{"compound": "rutile SnO2", "space_group": "P42/mnm", "system": "Re on Sn's site, net spin 2 μB at charge +1 and 3 μB at charge 0", "method": "HISS", "mass-weighted displacement ΔQ between the charge states (+1/0) [amu^½ Å]": 1.36, "largest displacement of an atom between the charge states (+1/0) [Å]": 0.10}
{"compound": "aqueous cleavage of the Si-O bond of Si(SiH3)3-OH (a cluster model of silicon) by acid hydrolysis with H3O⁺", "system": "with 3 extra explicit water molecules and 1 M etchant, via an associative route", "method": "ωB97M-V/SMD//B3LYP-D4", "remark": "this method missed its lab check; the change with temperature is unreliable; rough, as its top isn't a saddle; probably too high, as the hydronium must stay beside the bond", "Gibbs energy barrier at 80 °C (largest rise from the reactants or any minimum reached first) [kJ/mol]": 81.3, "log10 of the Eyring rate per bond in s⁻¹ (80 °C, 1 mol/L of etchant)": 0.8, "Gibbs energy barrier at 160 °C (largest rise from the reactants or any minimum reached first) [kJ/mol]": 97.2, "log10 of the Eyring rate per bond in s⁻¹ (160 °C, 1 mol/L of etchant)": 1.2}
{"compound": "wurtzite ZnO", "space_group": "No. 186", "system": "(Cu_{Zn}–V_{Zn}) defect complex, net magnetization 3 μB (q = 0), 2 μB (q = -1)", "method": "DD-r²SCAN + one-dimensional multiphonon theory with HSE06 coupling", "remark": "a lower electronic state was found; the carrier changes its orbital on the way; from an extrapolated curve; near or past the s-wave limit, so it only shows fast capture; such values missed their lab check badly, and real capture can be far faster", "direct multiphonon capture cross-section at 300 K (hole capture at charge -1) [cm²]": 1.2e-13}
{"compound": "NbSi2", "space_group": "No. 180", "system": "free-standing (10-11) slab, 0.78 nm thick,, 20-layer slab, Si-terminated on both sides, outermost Si–Si interlayer spacing 0.67 Å before relaxation, transport along [1-210] at 300 K, projected onto atomic spheres", "method": "r2SCAN", "remark": "partly reconstructed from the ideal cut", "share of the ballistic conductance (layer 13 from the top, Si) [%]": 0.9, "share of the ballistic conductance (layer 14 from the top, Nb) [%]": 12.3, "share of the ballistic conductance (layer 15 from the top, Nb) [%]": 16.6, "share of the ballistic conductance (layer 16 from the top, Nb) [%]": 9.7, "share of the ballistic conductance (layer 17 from the top, Si) [%]": 1.0, "share of the ballistic conductance (layer 18 from the top, Si) [%]": 1.3}
{"compound": "Sc/P co-doped tetragonal HfO2 (P42/nmc) with 3.12% Sc and 3.12% P on the cation sites", "system": "stress-free, Hf30ScPO64 SQS supercell, one configuration", "method": "r²SCAN+rVV10", "effective coordination number of O": 3.2, "mean bond length of O [Å]": 2.094}
{"compound": "In-Ga-Zn oxide (amorphous, 2:3:1 metal atomic ratio)", "system": "In atom (bonded to 5 O and 1 H; to 6 O without the defect; 2.33 Å from the defect) at an O vacancy holding one H (charge +1; as H on metal; the missing O was bonded to 1 In, 2 Ga and 1 Zn; nearest metals Ga at 2.0 Å, Zn at 2.1 Å, In at 2.3 Å, Ga at 2.4 Å and Ga at 3.4 Å)", "method": "LAK on r²SCAN geometries", "remark": "such values missed their lab check, which had only other elements; a learned potential made the glass; includes a lasting rearrangement of the glass", "quadrupole coupling C_Q of ¹¹⁵In [MHz]": 335}
{"compound": "Ni2Si", "space_group": "No. 62", "system": "isolated [001] wire in vacuum, 0.64 nm in diameter,, wire stoichiometry Ni14Si7, 21 atoms in the 1D unit cell", "method": "PBEsol on rescaled r²SCAN geometries", "remark": "functionals differ widely on its moments", "largest atomic magnetic moment [μB]": 0.00}
{"compound": "Ga-Zn-O in the amorphous phase (Ga:Zn at. ratio 5:1)", "system": "O atom (bonded to 3 Ga at 1.86 to 1.94 Å), pristine, quenched model 5", "method": "HSE06 on r²SCAN geometries", "remark": "such values missed their lab check; a learned potential made the glass", "quadrupole coupling C_Q of ¹⁷O [MHz]": 5.42}
{"compound": "the reaction Ru(C6H6)(chd)* → Ru(cyclo[CH2CHCHCHCHCH])(C6H6)* + H* on Ru(0001) precovered with 7.5 CO per nm²", "system": "1.59 nm² cell, chd: 1,3-cyclohexadiene", "method": "rev-vdW-DF2", "remark": "this method missed its lab check on clean surfaces' barriers", "activation barrier from the adsorbed reactant [eV]": 1.01, "energy of the transition state less that on the clean surface, both relative to the gas [eV]": -0.51}
{"compound": "amorphous SiO2 surface with an OH density of 4.1 nm⁻²", "system": "etch step (*O)2Si(OH)2 + HF(g) + HF(g) → (*O)SiF(OH)2 + *OH + HF(g) (HF breaking the Si-O back bond, with a second HF as the proton's relay), starting geometry around one Si atom: Si-O bonds of 1.60, 1.63, 1.64 and 1.64 Å, in a cell of 1.45 nm²", "method": "transition-state theory on rev-vdW-DF2//r²SCAN+rVV10", "remark": "r2SCAN+rVV10 missed its lab check on barriers; a higher saddle may lie on the way; one patch of a glass that a learned potential made; one site of one small amorphous model; the surface is metastable, as it has a lower form", "log10 of the rate constant of crossing the barrier in s⁻¹ (from the adsorbed state, 25 °C)": -9.5, "log10 of the rate constant of crossing the barrier in s⁻¹ (from the adsorbed state, 250 °C)": -0.6, "log10 of the rate constant of crossing the barrier in s⁻¹ (from the adsorbed state, 600 °C)": 4.1}
{"compound": "MFM capacitor at V = 0 (film: Pca21 ZrO2 (001), both electrodes: TiN (111) with Ti termination)", "system": "8 cation planes thick, rock-salt TiN strained to fit the film, abrupt single-domain model, polarization counted from cubic fluorite, with 1/2 H added for each outermost cation at its top interface, polarized toward the top interface", "method": "PBEsol on r²SCAN+rVV10 geometries", "remark": "not checked against measurements; a band edge is near the Fermi level in r2SCAN+rVV10, so carriers may spill into the film in the reference capacitor; electrons in the film probably pin an interface's barrier in the reference capacitor", "shift of the top interface's electron barrier from the stoichiometric interface's [eV]": 0.26}
{"compound": "the aqueous cleavage of the Si-O bond of Si(OH)3-OGe(OH)3 (a cluster model of SiGe's oxide) by HF2⁻ with NH4⁺", "system": "3 further explicit waters, etchant at 1 mol/L, its parts already together, associative path", "method": "ωB97M-V/C-PCM//B3LYP-D4", "remark": "this method missed its lab check", "Gibbs energy of the reactant complex relative to the separated reactants (25 °C) [kJ/mol]": 4.5, "Gibbs energy of the first transition state relative to the separated reactants (Si-F forms, 25 °C) [kJ/mol]": 42.4, "Gibbs energy of the first intermediate relative to the separated reactants (adduct, 25 °C) [kJ/mol]": 23.1, "Gibbs energy of the second intermediate relative to the separated reactants (adduct, 25 °C) [kJ/mol]": 34.1, "Gibbs energy of the product complex relative to the separated reactants (25 °C) [kJ/mol]": 3.9}
{"compound": "ZrSiO4", "space_group": "I41/amd", "system": "P on Si's site next to interstitial H, charge 0, atom: Zr with 8 O at 2.12 to 2.30 Å, 3.1 Å from the defect", "method": "r²SCAN ΔSCF", "remark": "such values missed their lab check, which had only other elements", "core-level Zr 3d binding-energy shift (relative to the perfect crystal) [eV]": -0.29, "initial-state part of the Zr 3d shift (relative to the perfect crystal) [eV]": -0.27, "final-state (screening) part of the Zr 3d shift (relative to the perfect crystal) [eV]": -0.02}
{"compound": "a-LaAlO3", "system": "one H2 molecule, at one cell's bottleneck, in a ring of 1 Al, 3 La and 4 O atoms, centred 1.83 Å from the nearest atom of the undisturbed glass, closest contact H to O 1.89 Å", "method": "rev-vdW-DF2 on r²SCAN+rVV10 geometries", "remark": "not checked against measurements; a learned potential made the glass; for the intact gas, which may also react with the glass; a lower path may be missing", "barrier to permeation (highest point of the easiest path through the glass, relative to the free gas) [eV]": 1.39}
{"compound": "[Ru(C10H12N2O8)(H2O)]¹⁻/²⁻ couple in aqueous solution", "system": "ligand, in any protonation state: ethylenediaminetetraacetate", "method": "LC-ωPBE-D3(BJ)/SMD//B3LYP-D4 with no outer waters and a literature proton hydration energy", "remark": "the same calculation in ωB97M-V/SMD missed its lab check; the method's mean absolute error on like measurements is 0.44 V", "standard reduction potential vs SHE [V]": -0.45}
{"compound": "hydrogen–oxygen-vacancy complex in the vicinity of the Si(001)–HfO2 interface", "system": "depth 6.5 Å into a-HfO2 above interface 1, the upper Si(001) face", "method": "HSE06", "remark": "one site in one model; one charge is only metastable; the passivant doesn't stay bonded at the defect; its depth differs with its charge; this method missed its lab check", "transition level above valence band of Si (+2/+1) [eV]": -0.93}
{"compound": "otherwise H-passivated (110) surface of Si", "system": "band of the Si-H stretch of SiH bonded to three Si (2 modes per cell) at the reacting site after the step SnH4(g) → SnH3* + H* (at two bonded surface atoms (bare Si and bare Si)), supercell cross-section 1.3 nm²", "method": "PBEsol", "remark": "not checked against measurements; the product may have lower forms", "infrared intensity (per cell, field normal to the surface) [km/mol]": 11}
{"compound": "N_O near the a-Al2O3/a-InGaZnO4 interface", "system": "z = 5.2 Å into a-Al2O3 (z = 0 at interface 2), bonding neighbors: 3 Al", "method": "TASK", "remark": "one site in one model; a nearby site is lower; a lower state of another sort isn't counted; includes a wider rearrangement of the stack; not converged with the cell's size; an unsure charge correction; the same calculation in HSE06 missed its lab check", "transition level above valence band of amorphous InGaZnO4 (+4/0) [eV]": 1.40}
{"compound": "In-Ga-Zn oxide (amorphous, 4:1:1 metal atomic ratio)", "system": "O atom (bonded to 3 In and 2 Zn; 3.55 Å from the defect) at interstitial H (charge +1; as a hydroxyl; nearest metals Ga at 2.6 Å, In at 2.6 Å, In at 2.8 Å, In at 3.0 Å and In at 3.3 Å)", "method": "r2SCAN", "remark": "such values missed their lab check; a learned potential made the glass; the structure isn't a minimum in HSE06; includes a lasting rearrangement of the glass", "quadrupole coupling C_Q of ¹⁷O [MHz]": 2.47, "field-gradient asymmetry η": 0.88}
{"compound": "β-Si3N4(0001) with 6.0 NH2 and 6.0 NH per nm²", "system": "band of the antisymmetric N-H stretch of weakly hydrogen-bonded NH2 bonded to Hf and Si (one mode per cell) at the reacting site after the step N-H* + HfCl4 → N-HfCl3* + HCl, 1.5 nm² cell", "method": "PBEsol", "remark": "not checked against measurements; the product may have lower forms", "infrared intensity (per cell, field normal to the surface) [km/mol]": 13}
{"compound": "bare β-Ga2O3(010)", "system": "C atom (bonded to 2 O and C, and to O of the surface) of intact adsorbed acetic acid, coverage 0.73 per nm²", "method": "PBEsol ΔSCF on r²SCAN+rVV10 geometries", "remark": "its lab check passed, but had no case like this; the surface is metastable, as it has a lower form; at best metastable, as a reacted form is lower; a bond of the surface opens", "core-level C 1s binding energy (from the vacuum level of the adsorbate-free surface, calibrated to one measured line) [eV]": 294.66}
{"compound": "OsAl", "space_group": "No. 221", "system": "Ar interstitial migration", "method": "PBEsol on rescaled r²SCAN geometries", "remark": "not checked against measurements; the small cell strains the interstitial, raising its energy; the small cell strains the saddle, raising its energy", "migration barrier for diffusion in three dimensions (without zero-point energy) [eV]": 0.35, "migration barrier for diffusion in three dimensions (with zero-point energy from r2SCAN) [eV]": 0.34}
{"compound": "a Ge dangling bond (backed by three O) with added Cl near the interface of GeO2 on Ge(001)", "system": "3.6 Å into the amorphous GeO2 from interface 2", "method": "r2SCAN", "remark": "one site in one model; a nearby site is lower; a lower state of another sort isn't counted; the site was built around H, so may be tight; a lower structure may be missing; not checked against measurements", "binding energy (positive if bound) relative to a free Cl atom (charge 0 before and after) [eV]": 3.48, "binding energy (positive if bound) relative to a free Cl atom (Fermi level at the VBM of Ge) [eV]": 3.48, "binding energy (positive if bound) relative to a free Cl atom (Fermi level at mid-gap of Ge) [eV]": 3.48, "binding energy (positive if bound) relative to a free Cl atom (Fermi level at the CBM of Ge) [eV]": 3.48}
{"compound": "clean MgO(100)", "system": "C atom (bonded to 3 H and C; one of 6 alike) of intact adsorbed SiH2(NHtBu)2, at a coverage of 0.71/nm²", "method": "r²SCAN ΔSCF on r²SCAN+rVV10 geometries", "remark": "not checked against measurements", "core-level C 1s binding-energy shift (relative to C bonded to 3 H and C in gaseous SiH2(NHtBu)2) [eV]": -0.86, "initial-state part of the C 1s shift (relative to C bonded to 3 H and C in gaseous SiH2(NHtBu)2) [eV]": 0.00, "final-state (screening) part of the C 1s shift (relative to C bonded to 3 H and C in gaseous SiH2(NHtBu)2) [eV]": -0.86}